{"formula": "trigonal Zr6Ge2N", "sg": "P-31m", "case": "biaxially strained by +2% in the (11-20) plane", "xc": "r2SCAN+SOC", "DOS near EF (about ±0.2 eV) [states/eV per atom]": 0.791}
{"formula": "cubic SrMg2La", "sg": "Fm-3m", "xc": "PBEsol", "frequency of the lowest Γ-point optical mode (negative values denote imaginary frequencies) [cm^-1]": 107.5}
{"formula": "monoclinic CaMgAl2O5", "sg": "Cm", "xc": "PBEsol", "volume per atom [Å3/atom]": 10.6}
{"formula": "monoclinic Ge2Se5", "sg": "C2/m", "xc": "PET-OMat-S (machine-learned potential)", "remark": "without LO-TO splitting", "top zone-centre optical mode [cm^-1]": 253}